r²SCAN+rVV10 predicts that the reaction H* + H* → H2(g) (recombinative desorption) at neighbouring atoms of two dimers in one row (Si-H and Si-H) on Si(001)-(2×1):H with a single Sn atom directly beneath the reaction site (2.36 nm² supercell) has a d(H–H) at the TS (bond formed) of 0.77 angstrom, a R(Si-H) in the transition-state geometry, shorter of the two bonds broken of 2.49 angstrom, a TS bond length of the longer of the two Si–H bonds that are cleaved of 2.53 angstrom and a lower bound on the TS imaginary frequency of 205 cm-1.